compound & space group & system & method & result \\
\hline
ZrTa4C5 & R-3m & Mn_{Zr}, 1/4 substitution & SevenNet-l3i5 (machine-learned potential) & substitution energy E_sub 3.4 eV \\
In2AsP & P3m1 & (11-20) facet, 4.2 Å thick layer & r2SCAN & VBM depth below vacuum 5.7 eV \\
Al4PAs3 & Pmm2 & - & PBEsol & calculated band gap 1.2 eV \\
In4GaAs2Sb3 & Cm & - & HSEsol & calculated E_gap (HOMO-LUMO) 0.083 eV \\